First-principles data

Compound  Space group  Theory  abs. cross section per particle volume (small sphere in water, 400–700 nm) [μm²/μm³]  abs. cross section per particle volume (small sphere in water, 700–1350 nm) [μm²/μm³]
CuPd₄Se₈  F4̄3m  r²SCAN  17  4.2
ZrTi₂Al₄  I4/mmm  r²SCAN  16  5.4
Rh₂PdSi  P4/mmm  r²SCAN  17  4.1
Sr₅Ge₇  P6̄2m  r²SCAN  12  7.9
TiAlGe  P4/nmm  r²SCAN  8.5  3.1
Ta₇Fe₃B₈  P6/mmm  r²SCAN  12  4.1
YNiCu₄  P6̄m2  r²SCAN  21  5.0
MnRh  Cmmm  r²SCAN  9.6  3.2
Sc₃OS  Cmcm  r²SCAN  30  7.3
CaEuPBr  R3m  r2SCAN+rVV10  6.6  3.4
HfRh6Al5  Cmmm  r²SCAN  15  6.2
Mg₈AuZn₂  Immm  r²SCAN  8.1  3.6